Simulation summary

At the transition-state theory on rev-vdW-DF2//r2SCAN+rVV10 level, the etch step *OH + *OH → *O + H2O(g) (H2O forming from OH and a neighbouring OH; once the site has reacted with 2 HBr) on SnO2(110) (rutile, P4_2/mnm, clean surface) (periodic slab with a lateral area of 1.29 nm²) (remark: not checked against measurements; sensitive to the slab's thickness; the initial surface may have a lower form; the products lie above the transition state) shows a log10 of the rate constant of crossing the barrier in s⁻¹ (25 °C) of -21.0, a log10 of the rate constant of crossing the barrier in s⁻¹ (250 °C) of -6.2 and a log10 of the rate constant of crossing the barrier in s⁻¹ (600 °C) of 1.7.
According to transition-state theory on rev-vdW-DF2//r2SCAN+rVV10, the reaction TiCl3* → TiCl2* + Cl* (further dissociation; following TiCl4 → TiCl3* + Cl*; the grafted Ti is bonded to two O of the surface) on clean monoclinic ZrO2(-111) (1.33 nm² slab cell) (remark: not checked against measurements) has a log10 of the rate constant of crossing the barrier in s⁻¹ (100 °C) of 11.4, a log10 of the rate constant of crossing the barrier in s⁻¹ (200 °C) of 11.6, a log10 of the rate constant of crossing the barrier in s⁻¹ (300 °C) of 11.8 and a log10 of the rate constant of crossing the barrier in s⁻¹ (400 °C) of 11.8.
At the transition-state theory on rev-vdW-DF2//r2SCAN+rVV10 level, the reaction GaCl3(g) → GaCl2* + Cl* (dissociative adsorption; GaCl2 goes to the P atom and Cl to the In atom) at two bonded surface atoms (bare In and bare P) on bare InP(111)A-(2×2) (1.80 nm² slab cell) (remark: r2SCAN+rVV10 missed its lab check on barriers) shows a log10 of the rate constant of crossing the barrier in s⁻¹ (from the adsorbed state, 400 °C) of 11.7, a log10 of the rate constant of crossing the barrier in s⁻¹ (from the adsorbed state, 550 °C) of 11.8 and a log10 of the rate constant of crossing the barrier in s⁻¹ (from the adsorbed state, 700 °C) of 11.9.
According to transition-state theory on RPBE//r2SCAN+rVV10, the reaction O-H* + O-Ga(OH)2* → (O)2Ga(OH)* + H2O (condensation; following O-H* + GaMe3 → O-GaMe2* + CH4 and then O-GaMe2* + H2O → O-GaMe(OH)* + CH4 and then O-GaMe(OH)* + H2O → O-Ga(OH)2* + CH4; the grafted Ga is bonded to one O and one OH of the surface) on hydroxylated α-phase Al2O3(0001) at 15.3 bridging OH per nm² (periodic cell with a 1.37 nm² cross section) (remark: not checked against measurements) has a log10 of the rate constant of crossing the barrier in s⁻¹ (100 °C) of 1.7, a log10 of the rate constant of crossing the barrier in s⁻¹ (200 °C) of 4.0, a log10 of the rate constant of crossing the barrier in s⁻¹ (300 °C) of 5.5 and a log10 of the rate constant of crossing the barrier in s⁻¹ (400 °C) of 6.5.
At the transition-state theory on rev-vdW-DF2//r2SCAN+rVV10 level, the reaction (O)2SiH(NMe2)* + H2O → (O)2SiH(OH)* + HNMe2 (co-reactant's ligand exchange; following O-H* + SiH(NMe2)3 → O-SiH(NMe2)2* + HNMe2 and then O-H* + O-SiH(NMe2)2* → (O)2SiH(NMe2)* + HNMe2; the grafted Si is bonded to two O of the surface) on amorphous SiO2 with a surface OH density of 4.1 nm⁻² (periodic cell with a 1.45 nm² cross section) (remark: r2SCAN+rVV10 missed its lab check on barriers; one patch of a glass that a learned potential made) shows a log10 of the rate constant of crossing the barrier in s⁻¹ (from the adsorbed state, 300 °C) of 7.0 and a log10 of the rate constant of crossing the barrier in s⁻¹ (from the adsorbed state, 400 °C) of 7.7.
At the transition-state theory on r2SCAN+rVV10 level, the reaction N-H* + Sn(tBu)(NMe2)3 → N-Sn(tBu)(NMe2)2* + HNMe2 (first ligand exchange) on β-Si3N4(0001) (NH2: 6.0/nm², NH: 6.0/nm²) (periodic cell with a 1.50 nm² cross section) (remark: this method missed its lab check on barriers) shows a log10 of the rate constant of crossing the barrier in s⁻¹ (from the adsorbed state, 100 °C) of -2.3, a log10 of the rate constant of crossing the barrier in s⁻¹ (from the adsorbed state, 200 °C) of 0.9, a log10 of the rate constant of crossing the barrier in s⁻¹ (from the adsorbed state, 300 °C) of 3.0 and a log10 of the rate constant of crossing the barrier in s⁻¹ (from the adsorbed state, 400 °C) of 4.5.
At the transition-state theory on rev-vdW-DF2//r2SCAN+rVV10 level, the reaction Si2H6 → SiH3* + SiH3* (dissociative adsorption) on uncovered Cu(111) surface (0.88 nm² slab cell) (remark: r2SCAN+rVV10 missed its lab check on barriers; the saddle may be that of another motion) shows a log10 of the rate constant of crossing the barrier in s⁻¹ (from the adsorbed state, 100 °C) of 11.4, a log10 of the rate constant of crossing the barrier in s⁻¹ (from the adsorbed state, 200 °C) of 11.7, a log10 of the rate constant of crossing the barrier in s⁻¹ (from the adsorbed state, 300 °C) of 11.9 and a log10 of the rate constant of crossing the barrier in s⁻¹ (from the adsorbed state, 400 °C) of 12.0.
According to transition-state theory on rev-vdW-DF2//r2SCAN+rVV10, the reaction SiHCl* → SiH* + Cl* (decomposition of an adsorbed fragment; the group's Cl moves to a surface Ge atom that is three or more bonds from its site) bridging neighbouring atoms of two dimers in one row (Ge and Ge) on otherwise clean Si(001)-(2×1) with all first-layer atoms being Ge (2.36 nm² slab cell) (remark: r2SCAN+rVV10 missed its lab check on barriers; the reference surface relaxed to a lower form) has a log10 of the rate constant of crossing the barrier in s⁻¹ (400 °C) of 6.6, a log10 of the rate constant of crossing the barrier in s⁻¹ (600 °C) of 8.0, a log10 of the rate constant of crossing the barrier in s⁻¹ (800 °C) of 8.9 and a log10 of the rate constant of crossing the barrier in s⁻¹ (1000 °C) of 9.6.
According to transition-state theory on r2SCAN+rVV10, the reaction PH2C(CH3)3(g) → PHC(CH3)3* + H* (dissociative adsorption; PHC(CH3)3 goes to the Ga atom and H to the As atom) at two bonded surface atoms (bare Ga and bare As) on clean GaAs(110) (1.35 nm² cell) (remark: this method missed its lab check on barriers) has a log10 of the rate constant of crossing the barrier in s⁻¹ (from the adsorbed state, 400 °C) of 2.7, a log10 of the rate constant of crossing the barrier in s⁻¹ (from the adsorbed state, 550 °C) of 4.6 and a log10 of the rate constant of crossing the barrier in s⁻¹ (from the adsorbed state, 700 °C) of 5.9.
At the transition-state theory on rev-vdW-DF2//r2SCAN+rVV10 level, the reaction GeCl3* + H* → GeCl2* + HCl(g) (elimination from an adsorbed fragment; the group's Cl leaves with the other site's H) at two bonded surface atoms (Si-GeCl3 and Si-H) on otherwise hydrogen-terminated Si(110) surface (periodic cell with a 1.25 nm² cross section) (remark: not checked against measurements; the saddle may be that of another motion) shows a log10 of the rate constant of crossing the barrier in s⁻¹ (400 °C) of -1.7, a log10 of the rate constant of crossing the barrier in s⁻¹ (600 °C) of 2.0, a log10 of the rate constant of crossing the barrier in s⁻¹ (800 °C) of 4.3 and a log10 of the rate constant of crossing the barrier in s⁻¹ (1000 °C) of 5.9.
According to transition-state theory on rev-vdW-DF2//r2SCAN+rVV10, the reaction O-H* + SiHCl3 → O-SiHCl2* + HCl (first ligand exchange) on amorphous InGaZnO4 with 6.9 OH per nm² (1.16 nm² cell) (remark: r2SCAN+rVV10 missed its lab check on barriers; a higher saddle may lie on the way; one patch of a glass that a learned potential made; other bonds change too) has a log10 of the rate constant of crossing the barrier in s⁻¹ (from the adsorbed state, 100 °C) of 3.2, a log10 of the rate constant of crossing the barrier in s⁻¹ (from the adsorbed state, 200 °C) of 5.4, a log10 of the rate constant of crossing the barrier in s⁻¹ (from the adsorbed state, 300 °C) of 6.9 and a log10 of the rate constant of crossing the barrier in s⁻¹ (from the adsorbed state, 400 °C) of 7.9.
According to transition-state theory on RPBE//r2SCAN+rVV10, the reaction CH3* + H* → CH4(g) (recombinative desorption) at facing atoms of two dimer rows (Ge-CH3 and Sn-H) on otherwise clean Ge(001)-2×1 (2.56 nm² cell) (remark: r2SCAN+rVV10 missed its lab check on barriers) has a log10 of the rate constant of crossing the barrier in s⁻¹ (300 °C) of -2.3, a log10 of the rate constant of crossing the barrier in s⁻¹ (400 °C) of 0.0 and a log10 of the rate constant of crossing the barrier in s⁻¹ (500 °C) of 1.7.
According to transition-state theory on r2SCAN+rVV10, the ligand transfer F* + SiCl(CH3)3 → Cl* + SiF(CH3)3, which hands Cl to a top Al atom (originally bonded to 4 F and 2 O) on amorphous AlOF (1.39 nm² cell) (remark: this method missed its lab check on barriers; one site of one small amorphous model; the starting site has a lower form) has a log10 of the rate constant of crossing the barrier in s⁻¹ (from the adsorbed state, 150 °C) of -0.3, a log10 of the rate constant of crossing the barrier in s⁻¹ (from the adsorbed state, 250 °C) of 2.2 and a log10 of the rate constant of crossing the barrier in s⁻¹ (from the adsorbed state, 350 °C) of 3.9.
According to transition-state theory on HSE06-D3(BJ)//r2SCAN+rVV10, the etch step (*Ge)(*GeH)GeF2 + HF(g) + HF(g) → (*Ge)GeF3 + *GeH2 + HF(g) (HF breaking the Ge-Ge chain bond, with a second HF as the proton's relay; once the site has reacted with 1 HF) on Ge(110), with one H on each top Ge atom (1.36 nm² cell) (remark: r2SCAN+rVV10 missed its lab check on barriers) has a log10 of the rate constant of crossing the barrier in s⁻¹ (from the adsorbed state, 25 °C) of -21.1, a log10 of the rate constant of crossing the barrier in s⁻¹ (from the adsorbed state, 250 °C) of -7.0 and a log10 of the rate constant of crossing the barrier in s⁻¹ (from the adsorbed state, 600 °C) of 0.5.
According to transition-state theory on r2SCAN+rVV10, the reaction Me* → CH2* + H* (ligand's decomposition on a metal; following CH4 → Me* + H) on uncovered Pt(111) surface (1.07 nm² slab cell) (remark: its electronic state is in doubt) has a log10 of the rate constant of crossing the barrier in s⁻¹ (100 °C) of 3.8, a log10 of the rate constant of crossing the barrier in s⁻¹ (200 °C) of 5.5, a log10 of the rate constant of crossing the barrier in s⁻¹ (300 °C) of 6.6 and a log10 of the rate constant of crossing the barrier in s⁻¹ (400 °C) of 7.4.
At the transition-state theory on RPBE//r2SCAN+rVV10 level, the etch step *TaF + *F → TaF2(g) (the Ta is an adatom, and takes F from the terrace) on Ta(110) with 3.3 F/nm² on the terrace (lateral cell area of 1.23 nm²) (remark: not checked against measurements; a higher saddle may lie on the way; its electronic state is in doubt; the products lie above the transition state) shows a log10 of the rate constant of crossing the barrier in s⁻¹ (25 °C) of 3.6, a log10 of the rate constant of crossing the barrier in s⁻¹ (250 °C) of 7.6 and a log10 of the rate constant of crossing the barrier in s⁻¹ (600 °C) of 9.6.
At the transition-state theory on r2SCAN+rVV10 level, the reaction NH2(g) + H* → NH3(g) (abstraction by a radical) at a surface Si atom on H-covered 3C-SiC(001)(2×1) (1.52 nm² slab cell) (remark: this method missed its lab check on barriers; a higher saddle may lie on the way; an electron probably moves on adsorption; other bonds change too; the surface has already gained unpaired spins) shows a log10 of the rate constant of crossing the barrier in s⁻¹ (from the adsorbed state, 1100 °C) of 10.0, a log10 of the rate constant of crossing the barrier in s⁻¹ (from the adsorbed state, 1350 °C) of 11.0 and a log10 of the rate constant of crossing the barrier in s⁻¹ (from the adsorbed state, 1600 °C) of 11.7.
According to transition-state theory on HSE06-D3(BJ)//r2SCAN+rVV10, the etch step (*O)Si(OH)3 + H2O(g) + H2O(g) → *OH + H2O(g) + Si(OH)4(g) (H2O breaking the last Si-O back bond, with a second H2O as the proton's relay; once the site has reacted with 2 H2O) on amorphous Si2N2O with NH2, OH and NH surface densities of 1.7, 3.4 and 3.4 nm⁻², respectively (reaction site: Si, initial bonds to O: 1.62, 1.62, 1.63 and 1.63 Å, bond broken: 1.62 Å, cell area: 1.18 nm²) (remark: r2SCAN+rVV10 missed its lab check on barriers; a higher saddle may lie on the way; its edge-sharing tetrahedra may be unusually reactive; one patch of a glass that a learned potential made; one site of one small amorphous model; the products lie above the transition state; the surface is metastable, as it has a lower form) has a log10 of the rate constant of crossing the barrier in s⁻¹ (from the adsorbed state, 25 °C) of -6.5, a log10 of the rate constant of crossing the barrier in s⁻¹ (from the adsorbed state, 250 °C) of 0.7 and a log10 of the rate constant of crossing the barrier in s⁻¹ (from the adsorbed state, 600 °C) of 4.5.
At the transition-state theory on RPBE//r2SCAN+rVV10 level, the reaction Cl* + SiMe3* → SiMe3Cl (ligand's removal by a reducing agent's fragment; following SiMe3Cl → SiMe3* + Cl*; the grafted Si is bonded to one Rh of the surface) on bare Rh(111) (0.99 nm² cell) (remark: not checked against measurements; its electronic state is in doubt; r2SCAN+rVV10's magnetism here may be an artefact) shows a log10 of the rate constant of crossing the barrier in s⁻¹ (100 °C) of -7.2, a log10 of the rate constant of crossing the barrier in s⁻¹ (200 °C) of -3.0, a log10 of the rate constant of crossing the barrier in s⁻¹ (300 °C) of -0.2 and a log10 of the rate constant of crossing the barrier in s⁻¹ (400 °C) of 1.7.
At the transition-state theory on RPBE//r2SCAN+rVV10 level, the reaction NH3 → NH2* + H* (dissociative adsorption) on uncovered Nb(110) surface (1.23 nm² slab cell) (remark: r2SCAN+rVV10 missed its lab check on barriers) shows a log10 of the rate constant of crossing the barrier in s⁻¹ (from the adsorbed state, 100 °C) of 3.5, a log10 of the rate constant of crossing the barrier in s⁻¹ (from the adsorbed state, 200 °C) of 5.4, a log10 of the rate constant of crossing the barrier in s⁻¹ (from the adsorbed state, 300 °C) of 6.6 and a log10 of the rate constant of crossing the barrier in s⁻¹ (from the adsorbed state, 400 °C) of 7.4.
At the transition-state theory on r2SCAN+rVV10 level, the reaction B(C2H5)3(g) → B(C2H5)2* + C2H5* (dissociative adsorption; B(C2H5)2 goes to the Ga adatom and C2H5 to the Ga rest atom) at an adatom and the nearest rest atom (bare Ga and bare Ga) on GaN (0001) surface, 2×2, Ga adatoms, otherwise adsorbate-free (1.05 nm² slab cell) (remark: this method missed its lab check on barriers) shows a log10 of the rate constant of crossing the barrier in s⁻¹ (from the adsorbed state, 700 °C) of 9.7, a log10 of the rate constant of crossing the barrier in s⁻¹ (from the adsorbed state, 900 °C) of 10.3 and a log10 of the rate constant of crossing the barrier in s⁻¹ (from the adsorbed state, 1100 °C) of 10.8.